Relaxed structures from a DFT study of S on Si's site at the perfect 60° dislocation in Si (Fd-3m)

They can include metastable forms and reference structures, such as a clean host or a free molecule. Learned potentials proposed many of the starting structures, and made any amorphous part.

The defect in the dipole's cell (SSi575, charge +2, net moment 1 μB), relaxed in r2SCAN:
576
Lattice="18.2425 -18.9558 -1.0481 21.6862 18.9558 0.6063 0 0 15.3992" pbc="T T T"
Si 23.885 -0.401 -0.166
Si 26.039 0.478 -0.187
Si 17.626 -2.763 -0.064
Si 19.821 -16.203 0.009
Si 22.107 -15.403 0.021
Si 20.054 -6.721 0.049
Si 22.267 -5.923 0.048
Si 15.474 -3.6 0.002
Si 22.109 -3.557 -0.033
Si 24.322 -2.74 -0.014
Si 15.469 -15.436 0.061
Si 15.634 -13.084 0.132
Si 22.275 -13.034 0.07
Si 17.842 -12.253 0.086
Si 24.549 -12.27 0.111
Si 17.893 -9.892 0.105
Si 24.596 -9.875 0.108
Si 20.105 -9.086 0.08
Si 13.497 -6.839 0.142
Si 26.844 -6.648 0.121
Si 15.641 -5.954 0.082
Si 29.092 -3.31 0.135
Si 11.299 -3.175 0.138
Si 13.536 -9.159 0.171
Si 26.851 -9.075 0.169
Si 29.095 -5.764 0.189
Si 11.335 -9.896 0.339
Si 10.893 -0.927 0.327
Si 31.52 -2.656 0.361
Si 9.13 -6.142 0.477
Si 38.792 -0.428 0.517
Si 32.126 -0.334 0.466
Si 34.439 0.401 0.521
Si 6.915 -6.786 0.601
Si 9.146 -3.857 0.589
Si 34.928 2.73 0.717
Si 4.994 -2.746 0.755
Si 30.817 3.813 0.888
Si 33.019 6.75 0.877
Si 5.435 -0.41 0.968
Si 7.709 0.312 1.037
Si 1.142 0.41 0.974
Si 30.798 6.109 1.008
Si 8.4 2.621 1.132
Si 28.601 9.864 1.133
Si 28.698 3.047 1.328
Si 10.841 3.291 1.34
Si 10.841 5.744 1.295
Si 26.461 6.772 1.295
Si 13.088 9.06 1.315
Si 26.412 9.102 1.284
Si 24.306 13.063 1.344
Si 17.676 5.91 1.431
Si 24.303 5.93 1.386
Si 13.094 6.634 1.359
Si 19.889 6.706 1.427
Si 19.838 9.07 1.398
Si 15.344 9.86 1.375
Si 22.049 9.874 1.371
Si 22.099 12.234 1.394
Si 15.392 12.255 1.375
Si 17.666 13.017 1.414
Si 24.462 15.415 1.419
S 29.131 0.868 1.531
Si 15.622 2.725 1.493
Si 22.313 2.742 1.533
Si 17.831 3.545 1.512
Si 24.464 3.579 1.467
Si 17.833 15.385 1.465
Si 20.118 16.184 1.476
Si 13.975 -0.456 1.672
Si 20.547 -0.416 1.721
Si 16.115 0.388 1.661
Si 22.73 0.403 1.727
Si 27.214 -0.264 1.811
Si 18.753 -15.401 1.942
Si 18.755 -3.568 1.877
Si 25.558 -3.466 1.947
Si 14.376 -2.806 1.92
Si 20.942 -2.762 1.868
Si 16.513 -16.24 1.965
Si 18.931 -13.039 2.001
Si 21.171 -12.235 1.995
Si 21.227 -9.864 2.005
Si 16.799 -9.098 2.034
Si 23.467 -9.071 2.022
Si 16.74 -6.744 2.008
Si 23.433 -6.685 1.986
Si 18.925 -5.929 1.964
Si 25.673 -5.864 2.025
Si 12.363 -3.907 2.044
Si 27.83 -2.588 2.014
Si 14.582 -12.261 2.066
Si 14.614 -9.924 2.093
Si 27.976 -9.921 2.112
Si 30.231 -6.622 2.139
Si 12.437 -6.189 2.118
Si 32.521 -5.886 2.25
Si 10.239 -9.166 2.301
Si 32.641 -3.499 2.292
Si 10.231 -6.865 2.363
Si 34.986 -2.767 2.35
Si 35.474 -0.432 2.43
Si 31.3 0.721 2.395
Si 5.867 -5.965 2.546
Si 8.128 -2.949 2.546
Si 37.753 0.378 2.451
Si 5.942 -3.639 2.649
Si 33.981 3.619 2.673
Si 10.846 -0.895 2.772
Si 31.766 2.976 2.795
Si 34.062 5.949 2.777
Si 2.188 -0.399 2.898
Si 4.476 0.405 2.935
Si 8.568 -0.667 2.957
Si 4.953 2.743 2.994
Si 29.716 6.826 2.977
Si 29.699 9.129 3.032
Si 7.299 3.466 3.059
Si 7.421 5.857 3.092
Si 27.561 6.015 3.21
Si 9.71 6.599 3.197
Si 11.964 9.9 3.222
Si 25.319 9.913 3.203
Si 25.352 12.245 3.249
Si 12.148 2.626 3.32
Si 27.653 3.679 3.332
Si 14.285 5.877 3.304
Si 16.52 6.69 3.342
Si 23.195 6.723 3.309
Si 16.482 9.07 3.309
Si 23.14 9.077 3.287
Si 18.721 9.857 3.322
Si 18.775 12.225 3.335
Si 21.015 13.026 3.328
Si 25.55 2.792 3.417
Si 14.395 3.494 3.381
Si 21.178 3.554 3.439
Si 21.009 5.913 3.355
Si 21.192 15.386 3.391
Si 23.435 16.219 3.369
Si 12.69 0.308 3.499
Si 18.994 2.746 3.457
Si 17.225 -0.422 3.626
Si 19.393 0.4 3.618
Si 23.919 -0.399 3.681
Si 26.084 0.49 3.725
Si 15.487 -3.6 3.847
Si 22.109 -3.556 3.814
Si 17.636 -2.766 3.791
Si 24.326 -2.741 3.844
Si 19.819 -16.201 3.858
Si 15.473 -15.432 3.902
Si 22.102 -15.396 3.868
Si 22.273 -13.029 3.919
Si 17.845 -12.252 3.934
Si 20.105 -9.085 3.928
Si 20.053 -6.72 3.894
Si 15.644 -5.955 3.937
Si 22.267 -5.922 3.896
Si 11.221 -2.995 3.851
Si 15.635 -13.077 3.973
Si 24.547 -12.266 3.957
Si 17.893 -9.891 3.952
Si 24.596 -9.872 3.956
Si 26.852 -9.074 4.016
Si 13.515 -6.87 4.046
Si 26.844 -6.647 3.974
Si 29.096 -5.767 4.038
Si 29.094 -3.315 4.005
Si 13.548 -9.181 4.051
Si 11.341 -9.901 4.196
Si 31.516 -2.661 4.212
Si 9.139 -6.095 4.313
Si 32.094 -0.337 4.318
Si 34.429 0.41 4.345
Si 6.925 -6.756 4.441
Si 9.138 -3.798 4.412
Si 38.794 -0.433 4.365
Si 5.018 -2.747 4.619
Si 34.932 2.734 4.571
Si 33.021 6.747 4.737
Si 1.126 0.413 4.816
Si 30.797 3.798 4.793
Si 5.536 -0.422 4.857
Si 30.805 6.095 4.867
Si 7.879 0.292 4.974
Si 8.433 2.627 4.993
Si 28.602 9.891 4.977
Si 26.432 6.837 5.103
Si 26.401 9.153 5.108
Si 10.858 3.299 5.199
Si 10.848 5.749 5.15
Si 24.296 5.942 5.232
Si 13.099 6.636 5.211
Si 13.09 9.061 5.167
Si 19.837 9.07 5.247
Si 15.346 9.858 5.227
Si 22.05 9.874 5.219
Si 22.1 12.236 5.244
Si 15.395 12.25 5.23
Si 24.311 13.06 5.195
Si 15.61 2.726 5.339
Si 28.719 2.958 5.296
Si 24.444 3.589 5.328
Si 17.673 5.908 5.28
Si 19.886 6.705 5.276
Si 17.668 13.013 5.264
Si 17.836 15.379 5.317
Si 24.477 15.415 5.277
Si 20.118 16.181 5.324
Si 22.298 2.751 5.379
Si 17.825 3.54 5.36
Si 13.843 -0.5 5.493
Si 16.01 0.378 5.492
Si 20.551 -0.415 5.555
Si 22.716 0.41 5.551
Si 18.761 -3.571 5.73
Si 20.945 -2.761 5.718
Si 27.252 -0.329 5.701
Si 16.511 -16.237 5.814
Si 18.752 -15.405 5.793
Si 21.168 -12.242 5.847
Si 23.418 -6.706 5.836
Si 18.935 -5.929 5.815
Si 12.29 -3.735 5.806
Si 25.54 -3.512 5.802
Si 14.379 -2.807 5.757
Si 18.928 -13.043 5.851
Si 14.6 -12.272 5.921
Si 21.219 -9.873 5.855
Si 16.807 -9.094 5.884
Si 23.458 -9.086 5.873
Si 16.75 -6.74 5.859
Si 12.39 -6.059 5.934
Si 25.653 -5.893 5.878
Si 27.788 -2.646 5.873
Si 14.634 -9.947 5.953
Si 27.976 -9.916 5.962
Si 30.233 -6.615 5.993
Si 10.243 -9.14 6.142
Si 32.522 -5.879 6.1
Si 32.647 -3.49 6.146
Si 10.224 -6.839 6.203
Si 34.991 -2.763 6.197
Si 35.468 -0.427 6.271
Si 37.753 0.381 6.294
Si 31.374 0.661 6.292
Si 5.884 -5.955 6.401
Si 8.19 -2.947 6.419
Si 29.093 0.879 6.425
Si 5.986 -3.626 6.512
Si 34.009 3.63 6.538
Si 31.825 2.945 6.644
Si 34.08 5.955 6.631
Si 2.167 -0.4 6.727
Si 4.436 0.415 6.744
Si 4.95 2.747 6.835
Si 29.708 6.858 6.813
Si 8.77 -0.722 6.914
Si 7.298 3.48 6.899
Si 7.419 5.867 6.937
Si 29.703 9.157 6.872
Si 27.505 6.174 7.036
Si 9.709 6.606 7.045
Si 27.568 3.891 7.083
Si 23.142 9.085 7.138
Si 11.965 9.905 7.073
Si 25.324 9.916 7.059
Si 25.364 12.251 7.102
Si 12.153 2.596 7.179
Si 25.557 2.791 7.249
Si 14.395 3.485 7.236
Si 14.284 5.87 7.158
Si 21.01 5.916 7.206
Si 16.519 6.686 7.195
Si 23.195 6.731 7.159
Si 16.482 9.066 7.161
Si 18.721 9.854 7.174
Si 18.773 12.222 7.187
Si 21.013 13.022 7.178
Si 21.185 15.383 7.239
Si 23.423 16.215 7.213
Si 18.989 2.747 7.306
Si 21.172 3.556 7.29
Si 17.214 -0.419 7.44
Si 12.757 0.283 7.424
Si 19.389 0.399 7.446
Si 23.82 -0.405 7.517
Si 25.958 0.443 7.517
Si 17.627 -2.76 7.634
Si 19.823 -16.205 7.709
Si 22.107 -15.404 7.721
Si 20.051 -6.723 7.748
Si 22.263 -5.927 7.748
Si 15.476 -3.595 7.701
Si 22.104 -3.561 7.665
Si 24.313 -2.74 7.688
Si 15.487 -15.434 7.764
Si 15.642 -13.082 7.833
Si 22.275 -13.035 7.77
Si 17.847 -12.252 7.786
Si 24.549 -12.271 7.811
Si 17.894 -9.891 7.804
Si 24.596 -9.876 7.808
Si 20.105 -9.087 7.779
Si 13.503 -6.829 7.841
Si 26.844 -6.65 7.825
Si 15.645 -5.948 7.781
Si 11.301 -3.171 7.838
Si 13.546 -9.146 7.87
Si 26.852 -9.076 7.868
Si 29.097 -5.76 7.892
Si 29.098 -3.307 7.853
Si 11.346 -9.874 8.038
Si 10.894 -0.924 8.028
Si 31.538 -2.634 8.066
Si 9.132 -6.135 8.176
Si 38.798 -0.43 8.218
Si 32.225 -0.326 8.204
Si 34.501 0.396 8.233
Si 6.916 -6.776 8.299
Si 9.147 -3.852 8.288
Si 34.957 2.73 8.428
Si 4.994 -2.748 8.455
Si 30.801 3.856 8.589
Si 33.031 6.777 8.575
Si 5.432 -0.411 8.668
Si 7.707 0.311 8.736
Si 1.147 0.407 8.673
Si 30.816 6.139 8.696
Si 8.399 2.621 8.832
Si 28.597 9.877 8.831
Si 29.04 0.921 8.877
Si 28.641 3.175 8.977
Si 10.842 3.291 9.04
Si 10.842 5.744 8.995
Si 26.418 6.853 8.99
Si 13.089 9.06 9.017
Si 26.391 9.161 8.983
Si 24.309 13.055 9.047
Si 17.678 5.912 9.132
Si 24.29 5.939 9.083
Si 13.095 6.634 9.059
Si 19.891 6.707 9.128
Si 19.839 9.071 9.099
Si 15.346 9.859 9.077
Si 22.051 9.876 9.072
Si 22.099 12.235 9.094
Si 15.394 12.254 9.082
Si 17.668 13.016 9.115
Si 24.463 15.41 9.121
Si 15.623 2.726 9.194
Si 22.295 2.748 9.228
Si 17.832 3.546 9.213
Si 24.444 3.584 9.16
Si 17.836 15.384 9.17
Si 20.121 16.183 9.177
Si 13.979 -0.452 9.373
Si 20.521 -0.416 9.417
Si 16.121 0.39 9.363
Si 22.689 0.405 9.417
Si 27.178 -0.294 9.466
Si 18.757 -15.403 9.645
Si 18.753 -3.569 9.576
Si 25.544 -3.499 9.645
Si 14.379 -2.802 9.62
Si 20.938 -2.762 9.566
Si 16.521 -16.24 9.67
Si 18.931 -13.041 9.702
Si 21.169 -12.24 9.696
Si 21.222 -9.871 9.705
Si 16.8 -9.097 9.733
Si 23.459 -9.082 9.722
Si 16.74 -6.743 9.708
Si 23.421 -6.702 9.685
Si 18.925 -5.929 9.664
Si 25.655 -5.884 9.724
Si 12.365 -3.902 9.744
Si 27.784 -2.605 9.708
Si 14.582 -12.26 9.763
Si 14.616 -9.923 9.792
Si 27.976 -9.922 9.811
Si 30.231 -6.62 9.841
Si 12.441 -6.183 9.818
Si 10.242 -9.153 9.999
Si 32.519 -5.878 9.953
Si 32.639 -3.489 9.999
Si 31.149 0.712 10.023
Si 10.234 -6.855 10.063
Si 34.988 -2.764 10.053
Si 35.504 -0.434 10.148
Si 5.868 -5.965 10.25
Si 8.128 -2.949 10.247
Si 37.77 0.378 10.159
Si 5.942 -3.639 10.351
Si 31.765 2.942 10.448
Si 33.967 3.617 10.362
Si 10.847 -0.893 10.473
Si 34.064 5.947 10.469
Si 2.186 -0.402 10.602
Si 4.474 0.404 10.637
Si 8.568 -0.666 10.657
Si 4.952 2.741 10.695
Si 29.718 6.847 10.662
Si 29.702 9.146 10.727
Si 7.299 3.465 10.759
Si 7.421 5.856 10.793
Si 27.59 3.823 10.933
Si 27.529 6.121 10.892
Si 9.71 6.598 10.897
Si 11.964 9.902 10.923
Si 25.318 9.916 10.93
Si 12.149 2.626 11.021
Si 14.286 5.877 11.005
Si 16.522 6.689 11.044
Si 23.193 6.728 11.012
Si 16.484 9.069 11.011
Si 23.139 9.081 10.991
Si 18.723 9.856 11.025
Si 18.776 12.225 11.038
Si 25.352 12.247 10.963
Si 21.016 13.025 11.03
Si 25.548 2.799 11.094
Si 14.397 3.494 11.083
Si 21.177 3.555 11.142
Si 21.01 5.914 11.06
Si 21.192 15.386 11.093
Si 23.436 16.215 11.072
Si 12.692 0.308 11.2
Si 18.994 2.746 11.161
Si 17.229 -0.421 11.333
Si 19.396 0.401 11.328
Si 23.876 -0.396 11.36
Si 26.026 0.476 11.36
Si 15.489 -3.598 11.547
Si 22.105 -3.558 11.513
Si 17.638 -2.764 11.492
Si 24.318 -2.739 11.534
Si 19.819 -16.201 11.561
Si 15.466 -15.432 11.601
Si 22.102 -15.397 11.571
Si 22.272 -13.03 11.619
Si 17.842 -12.253 11.634
Si 20.103 -9.087 11.628
Si 20.05 -6.722 11.594
Si 15.647 -5.952 11.638
Si 22.264 -5.925 11.595
Si 11.221 -2.994 11.552
Si 15.632 -13.078 11.671
Si 24.546 -12.267 11.658
Si 17.891 -9.892 11.652
Si 24.594 -9.874 11.656
Si 13.553 -9.174 11.749
Si 26.85 -9.076 11.715
Si 13.518 -6.866 11.746
Si 26.841 -6.651 11.67
Si 29.091 -5.76 11.735
Si 29.082 -3.308 11.686
Si 11.348 -9.891 11.892
Si 31.502 -2.624 11.904
Si 9.14 -6.096 12.015
Si 32.066 -0.282 11.97
Si 34.411 0.41 12.036
Si 6.926 -6.76 12.145
Si 9.138 -3.798 12.114
Si 38.795 -0.433 12.077
Si 5.018 -2.748 12.322
Si 34.927 2.732 12.257
Si 30.825 3.836 12.428
Si 33.031 6.761 12.426
Si 1.126 0.414 12.522
Si 30.818 6.12 12.548
Si 5.535 -0.422 12.558
Si 7.879 0.291 12.674
Si 8.433 2.627 12.693
Si 28.605 9.887 12.681
Si 28.711 3.047 12.781
Si 10.848 5.749 12.85
Si 26.446 6.82 12.844
Si 26.408 9.14 12.838
Si 10.857 3.299 12.899
Si 24.3 5.943 12.934
Si 13.099 6.636 12.91
Si 13.09 9.061 12.867
Si 15.346 9.859 12.927
Si 22.051 9.874 12.924
Si 22.101 12.235 12.947
Si 15.394 12.252 12.929
Si 24.312 13.058 12.907
Si 29.136 0.811 13.044
Si 15.611 2.724 13.041
Si 24.449 3.591 13.01
Si 17.674 5.906 12.983
Si 19.888 6.703 12.981
Si 19.838 9.069 12.951
Si 17.667 13.014 12.965
Si 17.834 15.38 13.018
Si 24.478 15.414 12.983
Si 20.116 16.181 13.027
Si 22.305 2.748 13.081
Si 17.828 3.538 13.064
Si 13.843 -0.502 13.195
Si 16.012 0.376 13.197
Si 20.566 -0.413 13.27
Si 27.193 -0.337 13.329
Si 22.736 0.409 13.264
Si 18.762 -3.571 13.431
Si 20.948 -2.761 13.419
Si 16.502 -16.237 13.513
Si 18.746 -15.405 13.494
Si 21.166 -12.243 13.547
Si 23.417 -6.707 13.535
Si 18.934 -5.93 13.516
Si 12.29 -3.739 13.507
Si 25.535 -3.514 13.494
Si 14.378 -2.81 13.458
Si 18.925 -13.044 13.551
Si 14.591 -12.279 13.619
Si 21.218 -9.874 13.555
Si 16.803 -9.098 13.585
Si 23.457 -9.087 13.572
Si 16.749 -6.742 13.559
Si 12.388 -6.065 13.634
Si 25.651 -5.895 13.573
Si 27.778 -2.643 13.557
Si 14.63 -9.951 13.652
Si 27.976 -9.915 13.661
Si 30.23 -6.613 13.686
Si 10.241 -9.151 13.841
Si 32.518 -5.872 13.795
Si 32.637 -3.479 13.829
Si 10.222 -6.847 13.904
Si 34.982 -2.759 13.896
Si 35.441 -0.42 13.966
Si 37.735 0.382 14
Si 31.255 0.69 13.963
Si 5.885 -5.959 14.104
Si 8.189 -2.949 14.12
Si 5.986 -3.629 14.214
Si 33.981 3.619 14.218
Si 31.785 2.945 14.305
Si 34.068 5.945 14.323
Si 2.168 -0.397 14.431
Si 4.437 0.416 14.446
Si 4.951 2.748 14.536
Si 29.72 6.837 14.509
Si 8.769 -0.724 14.615
Si 7.299 3.481 14.599
Si 7.419 5.868 14.637
Si 29.702 9.14 14.575
Si 27.554 6.05 14.746
Si 9.709 6.606 14.745
Si 27.643 3.722 14.761
Si 23.145 9.08 14.842
Si 11.964 9.907 14.771
Si 25.331 9.903 14.779
Si 25.367 12.242 14.813
Si 12.151 2.595 14.879
Si 25.558 2.794 14.938
Si 14.393 3.484 14.936
Si 14.283 5.869 14.857
Si 21.015 5.912 14.91
Si 16.517 6.685 14.894
Si 23.2 6.726 14.863
Si 16.481 9.065 14.859
Si 18.719 9.854 14.874
Si 18.772 12.222 14.887
Si 21.011 13.022 14.879
Si 21.185 15.383 14.94
Si 23.421 16.22 14.914
Si 18.996 2.744 15.009
Si 21.182 3.551 14.994
Si 17.219 -0.421 15.144
Si 12.754 0.281 15.123
Si 19.397 0.397 15.154
